Simulation summary

Crystal & Space group & System & Theory & Remark & Result \\
\hline
InGaZnO4 & No. 10 & Li_Zn–F_i complex, with its cations ordered, net spin 2 μB at charge 0 and 1 μB at charge -1 & r²SCAN & the same atoms are lower as another defect; from an extrapolated curve; such values missed their lab check & lattice relaxation energy in charge state 0, starting from the relaxed structure of charge state -1 0.61 eV; Huang–Rhys factor S for relaxation in charge state 0 from the geometry of charge state -1 20 \\
cubic InAl3As4 & P-43m & Er dopant on an In site, an ordered alloy, in the growth that favours it most, with chemical potentials relative to the elements of -2.74 eV for Er and 0 eV for In & r²SCAN with HSE06 band edges & the defect may not keep this charge in a larger cell; the guest's 4f shell is frozen; not checked against measurements & formation energy (charge +1, Fermi level at VBM) 2.35 eV; formation energy (charge -1, Fermi level at VBM) 4.47 eV \\
non-crystalline In-Ga oxide of metal composition In:Ga = 3:1 & - & O atom (neighbours In at 2.06 Å (which has 5 O), In at 2.14 Å (5 O), In at 2.14 Å (5 O)), defect-free, quenched sample 8 & r²SCAN ΔSCF & not checked against measurements; a learned potential made the glass & O 1s binding energy relative to the average for oxygen in the defect-free film -0.35 eV \\
gas-phase formation of W(NH2)4Br and HBr from W(NH2)3Br2 and NH3 by protonolysis & - & - & PW6B95-D3(BJ)//ωB97X-D3(BJ) & the same calculation in ωB97M-V missed its lab check on transition metals' reaction enthalpies; strong spin-orbit coupling is left out & ΔHr(T = 298 K) 71.3 kJ/mol \\
wurtzite GaN & - & Ca_Ga–Sc_Ga complex, charge +1, spin 1, about Cs symmetry, nucleus: Sc with 4 N at 2.02 to 2.08 Å, part of the defect, 4.84 Å from the atom with the most spin & PBEsol on HSE06 geometries & transition-metal guests' couplings missed their lab check & scandium-45 isotropic hyperfine constant -0.64 MHz; anisotropic hyperfine constant b of ⁴⁵Sc (A∥ = a + 2b) -0.04 MHz \\
clean Ge(100)-p(2×2) buckled-dimer surface after addition of 3.1 HCl per nm² & - & recoil ejection of H from the surface, kick along the outward normal to the H atom, which has 1 H-Ge bond to the surface and lies 0.52 Å below the highest atom, 1.28 nm² cell at 0 K & r²SCAN molecular dynamics & not checked against measurements & estimated residual outward kinetic energy of H after escape, for a recoil energy of 3.32 eV 0.08 eV; estimated residual outward kinetic energy of H after escape, for a recoil energy of 4.731 eV 1.53 eV \\
unpassivated GaSb(110) surface & - & etch step (*Cl)(*SbCl)GaCl2 → the surface without it + GaCl3(g) (GaCl3 leaving; once the site has reacted with 3 Cl2), 1.58 nm² cell & RPBE//r²SCAN+rVV10 & not checked against measurements; it's only for a move to another site; other bonds change too & surface reaction energy before product desorption -1.12 eV \\
aqueous cleavage of the Si-O bond of Si(SiH3)3-OH (a cluster model of silicon) by acid hydrolysis with H3O⁺ & - & 3 further explicit waters, etchant at 1 mol/L, an alternative to the lowest path found, direct path with no adduct & r²SCAN-D4/SMD//B3LYP-D4 & this method missed its lab check; probably too high, as the hydronium must stay beside the bond & Gibbs energy of activation at 25 °C taken as the largest increase from the reactants or any preceding minimum 87.0 kJ/mol \\
elementary step MoO2I2* + Al* → MoO2I* + AlI* on Mo(111) & - & - & harmonic transition-state theory on optB88-vdW//rev-vdW-DF2 & the same calculation in rev-vdW-DF2 missed its lab check on barriers; a pose with a barely broken bond is lower; the barrier may be far too high, as the path may not begin at the reactant's lowest pose & log10 of the backward rate constant in site⁻¹ s⁻¹ at 300 °C and unit coverages 7.9 \\
GaAlAs2 in the P-4m2 structure with 6.25% substitution of Al by Be (6.8×10²⁰ cm⁻³) & - & ordered alloy, periodic array of neutral dopants, at the undoped r2SCAN lattice, no spin-orbit coupling & LAK on r²SCAN geometries & the same calculation in HSE06 missed its lab check & calculated ΔEg on doping (host-like band edges) -0.041 eV \\
gas-phase reaction Al(iPr-amd)3 → Al(iPr-amd)2 + iPr-amd & - & iPr-amd: N,N'-diisopropylacetamidinato & a collision-limit estimate on PBE0-D3(BJ) & not checked against measurements & maximum possible log10 k∞ at 300 °C, k∞ in s⁻¹ -17.7 \\
O3 on an initially clean (100) surface of ZrN & - & coverage 0.73 per nm², intact & r²SCAN+rVV10 & the program warned about an electronic state; at best metastable, as a reacted form is lower in r2SCAN+rVV10 & adsorbate net charge from Bader analysis -1.47 e; work function change upon adsorption 0.57 eV \\